First-principles data

* KClO4 (Pnma): r2SCAN meta-GGA bulk modulus K 22 GPa [observed: bulk modulus = 19.3 GPa]
* orthorhombic AgSbS (Pnma, #62): r²SCAN+rVV10 bulk modulus K 50 GPa
* tetragonal AuScSb2 (P4/nmm, #129): r2SCAN meta-GGA bulk modulus K 80 GPa
* orthorhombic Mo2O3F (Cmcm, #63): r²SCAN+U bulk modulus K 194 GPa
* α-MoNiO4: r²SCAN+U bulk modulus K 138 GPa
* CaV3O5 (P21/m): r²SCAN+U bulk modulus K 173 GPa
* tetragonal ZnPt2Mg (P4/mmm, #123): r2SCAN meta-GGA bulk modulus K 166 GPa
* rhombohedral Ni9Ba2B6 (R-3c, #167): r2SCAN meta-GGA bulk modulus K 153 GPa
* monoclinic Ni2Zr3Sc2 (C2/m, #12): r2SCAN meta-GGA bulk modulus K 94 GPa
* PdTiO4 (Cmmm): r2SCAN meta-GGA bulk modulus K 236 GPa
* rhombohedral Ba7PdB6O18 (R-3, #148): r2SCAN meta-GGA bulk modulus K 71 GPa
* BaSrNbO4 (I4mm): r2SCAN meta-GGA bulk modulus K 131 GPa
* orthorhombic Sc4SbTe3 (Cmmm, #65): r²SCAN+rVV10 bulk modulus K 69 GPa
* monoclinic LaSbF8 (P21/m, #11): r2SCAN meta-GGA bulk modulus K 32 GPa
* MnNiAs6 (C2/m): r2SCAN meta-GGA bulk modulus K 59 GPa
* Y6Rh5Ga (Immm): r2SCAN meta-GGA bulk modulus K 107 GPa
* MgPt4In3 (I4/mmm): r2SCAN meta-GGA bulk modulus K 155 GPa
* hexagonal Co12Zr2Si7 (P-6, #174): r2SCAN meta-GGA bulk modulus K 206 GPa
* La3Ag4Au2 (C2/m): r2SCAN meta-GGA bulk modulus K 66 GPa
* monoclinic SnY4TeSe2 (P2/m, #10): r²SCAN+rVV10 bulk modulus K 71 GPa
* Th2Zn17-type Sm2Fe15Al2 (R-3m): r2SCAN meta-GGA bulk modulus K 120 GPa
* Y2NiRuZn (Imm2): r2SCAN meta-GGA bulk modulus K 101 GPa
* tetragonal InLa5Se4 (I4/m, #87): r²SCAN+rVV10 bulk modulus K 66 GPa
* tetragonal SnZr5Ge2 (I4/mcm, #140): r2SCAN meta-GGA bulk modulus K 122 GPa